harmonic transition-state theory on RPBE//rev-vdW-DF2 gives cyclo[C(CH$_2$CH$_3$)(SiI)CHCHCHCH](ad) → C2H5C5H4(ad) + SiI(ad) on CoSi$_2$(110) (Co/Si termination) (remark: the barrier may be too low, as DFT didn't follow the whole path) a decadic logarithm of the forward rate coefficient in s⁻¹ at 200 °C of 4.7, a decadic logarithm of the forward rate coefficient in s⁻¹ at 300 °C of 6.2, a decadic logarithm of the forward rate coefficient in s⁻¹ at 400 °C of 7.3 and a common logarithm of the rate constant of the back reaction in s⁻¹ per site, at 300 °C and unit coverages of -0.4.

DFT-r2SCAN predicts that As in place of Si at the coincident-lattice interface between the Si-terminated (111) face of CoSi$_2$ and the N-terminated (000$\bar{1}$) face of wurtzite AlN (most energetically favourable site, 1 impurity atom per 1.10 nm², cell matching 9:13, misorientation 13.9°, strain on AlN 0.7%/0.7%) (remark: an idealized interface, with no sites tried inside the AlN) has a smallest As-Co spacing around the As solute of 2.34 Å, a smallest As-Si spacing around the As solute of 2.70 Å, an atoms-in-molecules (AIM) charge of the As solute atom of -0.20 e and a Voronoi atomic volume of segregated As of 16.1 Å³.

DFT-HSE06 gives an As-vacancy defect near the interface of pseudomorphically strained Al$_{0.25}$Ga$_{0.75}$As on GaAs(001) (6.4 Å deep in GaAs, measured from interface 1, 4-fold coordinated by Ga) (remark: one site in one model; the defect moves or rebonds away from this site; not converged with the cell's size; this method missed its lab check) a Hubbard U of the defect level, U_eff, with q = -1 as the middle charge state of 0.59 eV and a Hubbard U of the defect level, U_eff, with q = -2 as the middle charge state of -0.47 eV.

RPBE on r2SCAN geometries predicts that the recoil ejection of HfCl3 from the surface of initially clean a-HfO$_2$ carrying 5.0 HCl per square nanometre (outward-normal kick to the whole HfCl$_3$ group incl. shared ligands, 3 Hf-O and 2 Cl-Hf bonds to the surface, Hf 2.27 Å below the highest atom, 1.19 nm² cell, 0 K) (remark: not checked against measurements; a learned potential made the glass) has a neutral HfCl$_3$ removal energy at frozen geometry of 10.63 eV.

DFT-r2SCAN predicts that an O atom (bonded to 2 Ga and 1 Zn; 3.88 Å from the defect) at interstitial H (charge -1; as a hydroxyl; nearest metals Zn at 2.3 Å, Ga at 2.4 Å, Ga at 2.5 Å, Zn at 2.6 Å and Ga at 3.3 Å) in Ga-Zn-O in the amorphous phase (Ga:Zn at. ratio 2:1) (remark: such values missed their lab check; a learned potential made the glass; it may ionize in a larger cell; metals trap two of the electrons; the sign means little, as η is near 1) has a ¹⁷O quadrupole coupling C_Q (eQV_zz/h) of -5.05 MHz and an EFG asymmetry parameter η of 0.98.

r2SCAN ΔSCF on r2SCAN+rVV10 geometries predicts that a C atom (bonded to 3 H and Al; one of 2 alike) of intact adsorbed AlMe2(OiPr) on clean Ge(100)-p(2×2) with buckled dimers (at a coverage of 0.78/nm²) (remark: not checked against measurements) has a C 1s binding energy shift relative to C bonded to 3 H and Al in gas-phase AlMe2(OiPr) of -1.60 eV, an initial-state part of the C 1s shift (relative to C bonded to 3 H and Al in gaseous AlMe2(OiPr)) of 0.04 eV and a final-state C 1s core-level shift contribution relative to the C bonded to 3 H and Al in free AlMe2(OiPr) molecules of -1.64 eV.

HSE06-D3(BJ)//r2SCAN+rVV10 predicts that the reaction AlCl3 → AlCl2* + Cl* (dissociative adsorption) on bare Si(100)-p(2×2) with buckled dimers (simulation cell of area 1.18 nm²) (remark: r2SCAN+rVV10 missed its lab check on barriers; a lower path may exist; the saddle may be that of another motion) has a barrier height ΔE‡ referenced to the adsorbed reactant state of 0.51 eV, an E$_{TS}$ relative to the separated reactants of -1.87 eV and a reverse barrier of 0.27 eV.

HSE06 on r2SCAN geometries gives an O atom (bonded to 3 In at 2.05 to 2.15 Å) in In-Ga-O in the amorphous phase (In:Ga at. ratio 2:1) (melt-quench model no. 7, without defects) (remark: such values missed their lab check; a learned potential made the glass) a ¹⁷O quadrupole coupling C_Q (eQV_zz/h) of 3.85 MHz.

r2SCAN+rVV10 predicts that a single Co adatom on Ag(111) under 1.5% of biaxial tension (remark: not checked against measurements) has a lowest hopping diffusion barrier of 0.055 eV.

BEEF-vdW on rescaled rev-vdW-DF2 geometries predicts that substitutional Ga at the Ni site 0.1 Å below the Ni/Si-terminated NiSi(010) surface (lattice parameters b < a < c, Ga moves off the lattice site on relaxation) (remark: the same calculation in rev-vdW-DF2 missed its lab check on pure metals) has an E$_{sub}$ (Ga from GaH$_3$(g) − 3/2 H$_2$(g), Ni to FM bulk Ni) of -1.01 eV and a segregation energy relative to the equivalent site 5.0 Å below the surface (negative if this site is favored) of -2.05 eV.

r2SCAN on HSE06 geometries gives a defect pair of a substitutional B impurity at the Al site and a vacancy on the Al sublattice (B$_\text{Al}$–V$_\text{Al}$) in wurtzite AlN (P6$_3$mc) (charge -1, spin 1, about C1 symmetry, nucleus: Al with 4 N at 1.87 to 1.93 Å, 4.55 Å from the atom with the most spin) (remark: the isotropic part lacks core polarization) a ²⁷Al isotropic hyperfine coupling constant of -13.2 MHz and an axial part b of the aluminum-27 hyperfine interaction (A∥ = A$_{iso}$ + 2b) of 0.32 MHz.

DFT-HSE06 predicts that a substitutional C impurity at the O site (C$_\text{O}$) in monoclinic ZrO$_2$ (P2$_1$/c) (4-fold Zr-coordinated O site, mean distance 2.21 Å, total magnetic moment 1 μB for q = +1 and 0 μB for q = 0, metastable configuration for q = +1) (remark: one charge is never the lowest (negative U)) has a (+/0) donor level above the valence band of 2.89 eV and a (+/0) donor level below the conduction band of 2.40 eV.

DFT-r2SCAN predicts that Zn diffusion by exchange with a vacancy in hexagonal WC (P$\bar{6}$m2) (W sublattice, paired with V_W, rich limits at the elemental references or the onset of spontaneous vacancy formation, other compounds not considered) (remark: this method missed its lab check; diffusion in real samples may be far faster) has a diffusion activation energy at the equilibrium vacancy concentration under W-rich conditions of 9.00 eV and a diffusion activation energy at the equilibrium vacancy concentration under C-rich conditions of 8.53 eV.

DFT-r2SCAN gives an O atom (bonded to 4 Zn at 1.89 to 2.03 Å) in Ga-Zn-O in the amorphous phase (Ga:Zn at. ratio 1:1) (melt-quench model no. 3, without defects) (remark: such values missed their lab check; a learned potential made the glass) a ¹⁷O quadrupole coupling C_Q (eQV_zz/h) of -1.40 MHz and an EFG asymmetry parameter η of 0.43.

binary-encounter-Bethe (BEB) theory on G0W0 levels//ωB97X-D3(BJ) predicts that gaseous MeCH=NH (name: ethanimine) (remark: not checked against measurements) has a σ$_{ion}$ (total, electron impact, 100 eV) of 7.49 Å², a σ$_{ion}$ (total, electron impact, 200 eV) of 6.00 Å², a σ$_{ion}$ (total, electron impact, 500 eV) of 3.54 Å² and a σ$_{ion}$ (total, electron impact, 1000 eV) of 2.15 Å².

PBE0-D3(BJ) on r2SCAN+rVV10 geometries predicts that the reaction Ge-Ge + HF → Ge-F + H-Ge of one molecule with one Ge-Ge bond in glassy GeSe (scission of a representative 2.55 Å Ge–Ge bond, attacked end attached to 2 Se and 2 Ge, leaving end to 3 Se and 1 Ge at 105°, 115° and 132° relative to the scissile bond) (remark: not checked against measurements; a learned potential made the glass) has a pre-reaction complex (PRC) formation energy from the free gas molecule and the empty glass host of 0.36 eV.

PBE0-D3(BJ)//ωB97X-D3(BJ) predicts that the gas-phase proton-transfer reaction RuF5 + CH3OH → Ru(CH3O)F4 + HF (remark: the same calculation in ωB97M-V missed its lab check on transition metals' reaction enthalpies) has an enthalpy of reaction at 298 K of -73.4 kJ/mol.

rev-vdW-DF2 predicts that the band of the umbrella of CH3 bonded to three Ru (one mode per cell) at the reacting site after the step InMe3 → InMe2* + Me* on bare Ru(0001) (1.0 nm² cell) (remark: not checked against measurements; the product may have lower forms) has an absolute IR intensity A per cell (E-field perpendicular to the surface) of 10 km/mol.

r2SCAN+rVV10//rev-vdW-DF2 gives *HCO → *CO + *H on the Hf/N-terminated HfN(100) facet (remark: not checked against measurements) a reaction energy with each species adsorbed separately of 0.34 eV.

r2SCAN+rVV10 predicts that polar orthorhombic (Pca21) ZrO2 with V on 6.25% of the cation sites and N on 3.12% of the anion sites (stress-free, one quasi-random Zr30V2O62N2 cell) has a mean strain-clamped static permittivity, electronic plus ionic of 26.9, a static k value along the long a-axis at fixed strain of 22.1, a static dielectric tensor component ε$_{22}$ at constant strain of 28.5 and a static relative permittivity ε$_r$ along the polar c-axis at constant strain of 30.1.

r2SCAN+rVV10 with spin–orbit coupling gives Ru_W–H_ad complex in free-standing monolayer 2H-WS$_2$ (remark: such values missed their lab check) a (+/0) donor level above the valence band of 0.59 eV, a (+/0) donor level below the conduction band of 1.12 eV, a vacuum-referenced (+1/0) charge transition level of -5.14 eV, a (0/-) acceptor level above the valence band of 1.48 eV, a (0/-) acceptor level below the conduction band of 0.23 eV and a vacuum-referenced (0/-1) charge transition level of -4.24 eV.

r2SCAN+rVV10 predicts that a slab model of the tetragonal Hf$_{0.5}$Zr$_{0.5}$O$_2$ (001) surface (P42/nmc, free-standing, 6 cation layers) (indexing cell: 3.6 × 3.6 × 5.2 Å, cation order: alternating Hf/Zr planes, H$_2$O coverage: 4 per 26 Å² cell on each face) (remark: the same calculation in HSE06 missed its lab check; it may have no barrier to the lower form; some molecules are loosely bound and turn easily; sensitive to the arrangement of H; only metastable; the k-mesh can miss a band edge) has an E$_{vac}$ − E$_{VBM}$(bulk) on the side with the higher vacuum level of 7.59 eV and an ionisation potential from the bulk valence band maximum at the lower-vacuum-level face of 7.50 eV.

DFT-HSE06 predicts that a substitutional W impurity at the Zn site (W$_\text{Zn}$) in cubic ordered ZnSe$_{0.25}$S$_{0.75}$ (P$\bar{4}$3m) (ordered alloy) has a ZPL of the conduction-band-to-defect transition (initial charge state +2) of 1.60 eV, a relaxation energy E$_{rel}$ (electron capture, initial charge +2) of 0.44 eV, an average vibrational quantum for electron capture by a centre of charge +2 of 32 meV, a S (Huang–Rhys, lower bound) for e⁻ capture at q = +2 of 13.5, a classical electron capture barrier for charge state +2 of 0.77 eV and a vertical emission energy for radiative electron capture by the +2 state of 1.16 eV.

PW6B95-D3(BJ)//ωB97X-D3(BJ) gives the gas-phase reaction of Mo(CO)5 with GeH4 giving the oxidative-addition product MoH(GeH3)(CO)5 (remark: the same calculation in ωB97M-V missed its lab check on transition metals' reaction enthalpies; a species has a lower, rearranged form) an enthalpy of reaction at 298 K of -28.2 kJ/mol.

HSE06 on r2SCAN geometries predicts that a Ga atom (bonded to 5 O; to 6 O without the defect; 2.36 Å from the defect) at an O vacancy holding two H (charge +2; as one H on metal and a hydroxyl; the missing O was bonded to 2 Ga and 1 Zn; nearest metals Ga at 1.7 Å, Zn at 2.1 Å, Ga at 2.9 Å, Ga at 3.1 Å and Zn at 3.3 Å) in a-In–Ga–Zn–O with cation ratio In:Ga:Zn = 1:2:1 (remark: such values missed their lab check; a learned potential made the glass; includes a lasting rearrangement of the glass) has a ⁷¹Ga quadrupole coupling C_Q (eQV_zz/h) of 8.6 MHz.

RPBE gives Ti-for-Si substitution at the Σ5 (310)[001] STGB of fluorite NiSi$_2$ (solute coverage of one atom per 0.92 nm²) (remark: not checked against measurements; may depend strongly on the coverage; the fracture surfaces are metastable; the cut leaves faces that lie above the crystal's plain ones) a Rice-Wang change in work of separation per solute atom, solute at its most stable site on either fracture surface (negative if embrittling) of 0.91 eV.

HSE06 on r2SCAN geometries gives an O atom (bonded to 2 In and 2 Zn at 2.01 to 2.42 Å) in In-Zn-O in the amorphous phase (In:Zn at. ratio 2:1) (melt-quench model no. 7, without defects) (remark: such values missed their lab check; a learned potential made the glass) a ¹⁷O quadrupole coupling C_Q (eQV_zz/h) of -4.70 MHz.

harmonic transition-state theory on RPBE//rev-vdW-DF2 predicts that the reaction NiCp(NO)* → Ni(NO)* + (Cp)* on Ni-terminated δ-Ni2Si(100) (axes b < a < c) precovered with 7.6 H per nm² (A = 1.05 nm²) (remark: the layer rearranges into a higher form than its reference, and a lower one may exist; the barrier may be too high, as the path starts above the reactants' lowest state; may be too fast, as any rise to the separated fragments isn't counted) has a decadic logarithm of the forward rate coefficient in s⁻¹ at 200 °C of -6.8, a decadic logarithm of the forward rate coefficient in s⁻¹ at 300 °C of -3.4 and a decadic logarithm of the forward rate coefficient in s⁻¹ at 400 °C of -1.0.

r2SCAN-D4//rev-vdW-DF2 gives solid V(C10H21O)3O (C10H21O has SMILES CC(C)(C)C(C)([O-])C(C)(C)C) (C2/c molecular crystal, primitive cell of 4 formula units, disorder represented by an ordered model) (remark: the same calculation in rev-vdW-DF2 missed its lab check on differences between like compounds) a sublimation energy excluding zero-point and thermal contributions of 135.9 kJ/mol, an estimated sublimation enthalpy ΔH$_{sub}$ at 298 K (static ΔE$_{sub}$ − 2RT) of 131.0 kJ/mol and a D4 term of the sublimation energy excluding zero-point and thermal effects of 104.5 kJ/mol.

B3LYP-D4/C-PCM gives the acetic acid-assisted hydrolysis of the Si-N bond of Si(OH)$_3$-N(SiH$_3$)$_2$ (a cluster model of silicon nitride) in aqueous solution (3 additional explicit water molecules, 1 M etchant, associative mechanism) (remark: this method missed its lab check; ωB97M-V's Si-N barriers are far below those from measured etch rates) a Gibbs free energy at 25 °C of the upper point relative to the lower point (points taken from the ωB97M-V barrier) of 75.8 kJ/mol.

TASK gives an O vacancy with added SH near the a-Al$_2$O$_3$/a-InGaZnO$_4$ interface (0.6 Å from interface 1 on the amorphous Al$_2$O$_3$ side) (remark: one site in one model; one charge is only metastable; the glass itself may hold the carrier; the passivant doesn't stay bonded at the defect; the defect moves or rebonds away from this site; includes a wider rearrangement of the stack; its depth differs with its charge; the same calculation in HSE06 missed its lab check) a thermodynamic charge-state transition energy (+5/+3) measured from the valence band top of amorphous InGaZnO$_4$ of 0.26 eV.

r2SCAN molecular dynamics gives a recoiling Si atom in SiO$_2$ (alpha-quartz phase, 4 bonds to O, simulation cell of 180 atoms at 0 K, initial velocity roughly 3° from [11$\bar{2}$0] and 56° from head-on to a bonded neighbour, Si atom 4.9 Å forward along that line and 0.3 Å off it) (remark: this method missed its lab check in oxides; from the kinematics of one head-on collision with a free atom) a threshold H ion energy for any lasting displacement damage of 256 eV, a threshold He ion energy for any lasting displacement damage of 78.3 eV, a threshold B ion energy for any lasting displacement damage of 42.6 eV, a threshold F ion energy for any lasting displacement damage of 35.5 eV, a threshold Ar ion energy for any lasting displacement damage of 35.3 eV and a threshold As ion energy for any lasting displacement damage of 43.1 eV.